Task: estimate the PBEsol on HSE06 geometries result for the H-Nb pair (H_i–Nb_Hf) in monoclinic hafnium oxide (charge +1, spin 1/2, about C1 symmetry, nucleus: Hf with 7 O at 2.04 to 2.24 Å, 3.38 Å from the atom with the most spin) (remark: hardly checked against measurements for such a metal; the isotropic part lacks core polarization).
Answer: A_iso(¹⁷⁷Hf) 23.4 MHz and ¹⁷⁷Hf anisotropic hyperfine parameter b (A∥ = a + 2b) -0.49 MHz